Task: estimate the DFT-r2SCAN result for orthorhombic DyFe6Sn6 (space group Cmcm).
Answer: average Bader volume of Dy 16.6 Å^3, average Bader volume of Fe 13.6 Å^3 and average Bader volume of Sn 21.4 Å^3